Computed values

V2Fe3Pt3 (C222); PBEsol+DMFT; maximum long-time d-shell magnetic moment in the paramagnetic phase 1.709 Bohr magnetons; maximum instantaneous local moment of a d shell 2.325 Bohr magnetons; ratio of the quasiparticle effective mass to the band mass 3.112
Al2 H2 Sr1 (P-3m1); vdW-DF-C09; theoretical electronic band gap 0.00 eV
La7 Pt2 Te2 (Imm2), zirconium at the lanthanum position (Zr<sub>La</sub>) (3-fold site), 1/21 substitution; r²SCAN+SOC (remark: doubtful: it includes the strain energy of another functional's geometry); ΔE<sub>sub</sub> 1.62 eV
Nb5BGe3 (P63/mcm), Sb substituting for Ge, 16.7% Sb; r²SCAN+D3(BJ)-ATM+SOC; DOS near E<sub>F</sub> (about ±0.4 eV) 0.494 states/eV per atom
Co1 Fe2 Pt3 (Cmmm); GGA-PBEsol; DOS near E<sub>F</sub> (about ±0.4 eV) 0.907 states/eV per atom; electron spin polarization in an energy window around E<sub>F</sub> -44.33 %; G<sub>Hill</sub> 112.6 GPa; Hill Young's modulus E<sub>H</sub> 291.6 GPa; max. atomic spin moment m<sub>s</sub> 3.009 Bohr magnetons; ν<sub>VRH</sub> 0.295
WC-type HfS (P-6m2), (11-20) surface, 11.7 Å film; TASK; WF 2.94 eV
Rh2 Sn1 Y1 (I4/mmm), (100) surface plane, 6.7 Å thick; r²SCAN+SOC; WF 3.67 eV
Co5 Si3 (P6<sub>3</sub>/mcm), aluminum at the cobalt position (Al<sub>Co</sub>) (8-fold site), 1/20 substitution; r²SCAN+rVV10; DOS near E<sub>F</sub> (about ±0.4 eV) 0.488 states/eV per atom; electron spin polarization in an energy window around E<sub>F</sub> -28.06 %; cell spin magnetic moment 14.14 Bohr magnetons; max. atomic spin moment m<sub>s</sub> 1.252 Bohr magnetons
Mo1 Si4 Ta1 Ti2 (Pmm2), neutral molybdenum-on-titanium antisite defect (Mo<sub>Ti</sub>) (next to 4 Mo, 6 Si and 2 Ti), 32-atom host supercell, chemical potentials taken from the elemental phases; PET-OMAD-S (machine-learned potential); formation energy 0.94 eV
Mo3CrC4 (Imm2), (100) surface, 5.7 Å film; r²SCAN; surface energy γ 3.41 J m⁻²
Cd4 Hg1 S4 Te1 (Cm), (010) surface plane, 4.2 Å thick; LDA; ionisation energy 5.97 eV
Hf2ZrTaS8 (P2/m), neutral S vacancy (site 4 of 4), 24-atom cell; r²SCAN; DOS near E<sub>F</sub> (about ±0.4 eV) 0.216 states/eV per atom
Ge3 S2 Se3 Sn2 (Cm), lead at the germanium position (Pb<sub>Ge</sub>) (site 1 of 3), 1/9 substitution; GGA-PBEsol; ΔE<sub>sub</sub> -0.42 eV
Na1 S1 (I4/mmm); HSE06 (remark: doubtful); orientationally averaged effective hole mass (harmonic average) 1.045 mₑ
Ba5Ca (P4/mmm), (110) surface, 10.3 Å film; r²SCAN; nearest-neighbor distance averaged over all atoms 4.171 Å; slab thickness between the outermost nuclei 7.129 Å; minimum nearest-neighbour distance 3.987 Å
Ge4 Nb2 Si2 Ta1 (P1); PET-OMAD-S (machine-learned potential); polycrystalline shear wave velocity 3.589 km s⁻¹; Debye temperature Θ<sub>D</sub> from the average sound velocity 475.4 K
Cd1 Co1 O2 (P4/mmm); AM05; magnetic moment 0.75 Bohr magnetons per atom
Cl1 S1 Sc1 (Pmmn), two-dimensional structure, 2-layer slab; rev-vdW-DF2 (remark: doubtful); CBM effective mass 0.81 mₑ
La1 Ni1 Rh1 Si2 (I-4m2), (100) surface plane, 8.1 Å thick; r²SCAN; WF 3.96 eV
Mg1 N2 Ta1 (I4<sub>1</sub>/amd), (101) surface plane, 3.8 Å thick; r²SCAN+SOC; theoretical E<sub>g</sub>^dir 0.176 eV
elpasolite-type K2LiFeF6 (Fm-3m), neutral F interstitial, 30-atom cell, from the pure elements; r²SCAN (remark: doubtful); formation energy 1.32 eV
Ir1 Y1 Zn4 (F-43m), neutral iridium-on-yttrium antisite defect (Ir<sub>Y</sub>), 24-atom host supercell, chemical potentials taken from the elemental phases; GGA-PBEsol (remark: doubtful); formation energy 3.71 eV
Pt4 Ta3, slab cut parallel to the (110) plane, slab thickness of about 7 Å; r²SCAN; DOS near E<sub>F</sub> (about ±0.2 eV) 0.593 states/eV per atom
Hg1 Se2 Te2 Zn3 (R3m); HSE12s; theoretical gap between the highest occupied and lowest unoccupied levels 0.565 eV
C2 Nb1 Ta1 (P-3m1); r²SCAN (remark: doubtful); DOS near E<sub>F</sub> (about ±0.4 eV) 0.371 states/eV per atom
Ni2 Pt1 Zn3 Zr3 (P31m), neutral vacant zirconium site (Va<sub>Zr</sub>), 27-atom supercell; GGA-PBEsol; DOS near E<sub>F</sub> (about ±0.4 eV) 0.704 states/eV per atom
Hf1 N2 Zn1 (I-42d), neutral zinc-on-hafnium antisite defect (Zn<sub>Hf</sub>), 32-atom supercell; BLYP; cell spin magnetic moment 0.003 Bohr magnetons; max. atomic spin moment m<sub>s</sub> 0.000 Bohr magnetons
chalcopyrite CuGaSe2 (I-42d), Pt substituting for Cu, 10% Pt; HSE06; theoretical widest gap in the density of states around E<sub>F</sub> 0.991 eV; theoretical gap between the highest occupied and lowest unoccupied levels 0.991 eV; cell spin magnetic moment 1 Bohr magnetons; max. atomic spin moment m<sub>s</sub> 0.511 Bohr magnetons [observed: undoped CuGaSe2 (I-42d): band gap 1.63 eV]
Cd1 Hg1 O2 (R-3m), (11-20) surface plane, 3.5 Å thick; SOGGA; ionisation energy 5.77 eV
Ca2YGa6 (P6/mmm); LDA; lowest q = 0 optical phonon frequency ν<sub>opt</sub> (minus sign if imaginary) 38.58 cm⁻¹
Mg5AgIn4 (P4/mmm), neutral Ag vacancy, 40-atom cell, from the pure elements; PET-OMAD-S (machine-learned potential); formation energy 0.85 eV
Ca2LaBiO6 (R-3), (11-20) surface, 12.0 Å film; PBEsol+D3(BJ); theoretical E<sub>g</sub>^dir 1.919 eV